## Li8Pb3 in C2/m, (110) surface, 8.1 Å film
OFR2 results
remark: doubtful: it includes the strain energy of another functional's geometry
surface energy γ: 0.81 J/m²

## Hf2NiAsP in No. 194, (10-10) slab, 6.5 Å thick film
LDA results
remark: doubtful: it includes the strain energy of another functional's geometry
surface energy γ: 2.22 J/m²

## Pt2Ni in I4/mmm, (001) surface, 11.0 Å film
PET-OMat-S (machine-learned potential) results
surface energy γ: 1.82 J/m²

## La2PdGa10 in No. 139, (101) slab, 12.9 Å thick film
PBEsol results
surface energy γ: 0.96 J/m²

## LaY2RhPd2Sn3 in No. 38, (010) slab, 12.9 Å thick film
PBEsol results
surface energy γ: 1.37 J/m²

## Mg4NiAu2 in No. 166, (10-10) slab, 3.9 Å thick film
vdW-DF-cx results
remark: doubtful: it includes the strain energy of another functional's geometry
surface energy γ: 1.37 J/m²

## NbInS2 in P-6m2, (11-20) surface, 6.6 Å film
HSE12s results
remark: doubtful: it includes the strain energy of another functional's geometry
surface energy γ: 1.09 J/m²

## Ti2VC3 in I4/mmm, (100) surface, 9.0 Å film
HSE06 results
remark: doubtful: it includes the strain energy of another functional's geometry
surface energy γ: 3.68 J/m²

## V2W5 in No. 12, (001) slab, 13.7 Å thick film
HISS results
remark: doubtful: it includes the strain energy of another functional's geometry
surface energy γ: 4.35 J/m²

## Ba4CuZn in No. 123, (110) slab, 11.3 Å thick film
PBEsol results
surface energy γ: 0.41 J/m²

## SrPdZnGe2 in No. 119, (100) slab, 8.5 Å thick film
r2SCAN results
surface energy γ: 1.01 J/m²

## ZrNbNO3 in P21, (100) surface, 14.9 Å film
WC results
remark: doubtful: it includes the strain energy of another functional's geometry
surface energy γ: 1.36 J/m²

## Sc2RhZn in Fm-3m, (110) surface, 11.5 Å film
r2SCAN results
surface energy γ: 1.40 J/m²

## Pd3In in No. 221, (311) slab, 7.2 Å thick film
HSE06 results
remark: doubtful: it includes the strain energy of another functional's geometry
surface energy γ: 1.35 J/m²

## CoAg2Cu in R3m, (11-20) surface, 8.1 Å film
PET-OMat-S (machine-learned potential) results
surface energy γ: 0.92 J/m²

## Mg2Cd3Se3Te2 in No. 160, (11-20) slab, 6.6 Å thick film
TM results
remark: doubtful: it includes the strain energy of another functional's geometry
surface energy γ: 0.39 J/m²